[DFT-HSE06] Al5P2AsSb2 (space group Imm2, #44): theoretical widest gap near the Fermi level = 1.318 eV, theoretical gap between filled and empty levels = 1.318 eV